Calculated properties

amorphous InGaZnO4 (cooled at 3 K/ps), O atom (bonded to 2 Ga and 1 Zn; 2.88 Å from the defect) at an O vacancy (charge +2; the missing O was bonded to 1 In, 1 Ga and 1 Zn; nearest metals Zn at 2.2 Å, Ga at 2.5 Å, In at 2.7 Å, Ga at 3.2 Å and In at 3.4 Å) by HSE06 on r2SCAN geometries (remark: such values missed their lab check; a learned potential made the glass) => ¹⁷O quadrupole coupling C_Q (eQV_zz/h) 4.89 MHz